[B2GP-PLYP-D3(BJ)//ωB97X-D3(BJ)] gas-phase dissociative electron attachment e⁻ + La(OMe)3 → La(OMe)2⁻ + OCH3 (remark: not checked against measurements): thermochemical threshold at 0 K = 3.98 eV
[non-spin-polarized r2SCAN+rVV10//rev-vdW-DF2] reaction cyclo[C(CC)CCCHCHCH]* → cyclo[C(C)CCCHCHCH]* + C* on Ru(10-15) (remark: the same calculation in rev-vdW-DF2 missed its lab check; these minima needn't be the lowest): forward Eb with the local minimum just ahead of the TS on the path as initial state = 1.511 eV, transition-state energy relative to the local minimum just after it on the reaction path = 0.705 eV
[r2SCAN-D4//ωB97X-D3(BJ)] gas-phase dissociative ionization e⁻ + SnMeF3 → SnMeF2 + F⁺ + 2 e⁻ (remark: not checked against measurements): thermochemical threshold at 0 K = 22.32 eV
[r2SCAN on HSE06 geometries] monoclinic zirconium oxide, N_i defect, charge 0, spin 1/2, about C1 symmetry, nucleus: Zr with 7 O at 2.05 to 2.35 Å and 1 N at 2.74 Å, 2.74 Å from the atom with the most spin (remark: this charge is never the stable one; the isotropic part lacks core polarization; in a test radical the isotropic part was over 25% off the all-electron value): ⁹¹Zr anisotropic hyperfine coupling constant b (A∥ = a + 2b) = -0.63 MHz
[HSE] 4H-carborundum, Au_Si defect, hexagonal Si position in the 4H lattice, charge q = -1, 2 unpaired e⁻ (remark: its small supercell probably lowers the symmetry; from a small supercell, whose images affect the defect strongly; the force constants are rough): radial force constant of the shortest Au–C pair = 8.8 eV/Å², k_stretch(Au–C) for the 2nd–4th closest C atoms to Au = 7.4 eV/Å²
[ωB97M(2)//PBE0-D3(BJ)] the gas-phase reaction [In(NHtBu)3]2 → 2 In(NHtBu)3 (remark: not checked against measurements): 298 K dissociation enthalpy = 209.3 kJ mol⁻¹
[GGA-PBEsol] Ru(0001)/NiAl(110) junction between hcp Ru and CsCl-type NiAl, ordered bottom → top, 13:7 lateral supercell, strained ≤1.1%, close-packed directions in parallel (remark: the same calculation in r2SCAN missed its lab check; an idealized interface): work of adhesion between the lower Ru and the upper NiAl = 4.31 J/m²
[rev-vdW-DF2] WI3 adspecies on the Si termination of tetragonal WSi2(112): smallest bond length between W of the adsorbate and Si of the surface = 2.49 angstrom, shortest W(adsorbate)–W(surface) bond length = 3.20 angstrom, smallest bond length between I of the adsorbate and Si of the surface = 2.59 angstrom, maximum W-I bond length within the adsorbate = 3.01 angstrom